DFT results

amorphous InGaZnO4 quenched at 3 K/ps, Ga atom (neighbours O at 1.92, 1.97, 2.00, 2.02 and 2.06 Å; H at 1.72 Å; nearest metal Ga at 2.96 Å; 1.72 Å from the defect) at interstitial H (charge -1; as H on metal; nearest metals Ga at 1.7 Å, Zn at 1.8 Å, Ga at 2.5 Å, In at 2.9 Å and In at 3.2 Å) by DFT-r2SCAN (remark: not checked against measurements; a learned potential made the glass; usually not the lowest form at this charge; without the cell's charged background, about 0.2 eV higher per unit of positive charge; with the core hole its sign may differ) → initial-state Ga 1s binding-energy shift (relative to its element's mean in the defect-free film) -0.19 eV, initial-state Ga 1s binding-energy shift (relative to the same atom without the defect) -0.20 eV